Calculated properties

PbInScBr6 in P312, no. 149; r2SCAN; electron effective mass: 3.26 m₀
ordered ZnSe0.75Te0.25 in Cm, no. 8; TASK; electron effective mass: 0.17 m₀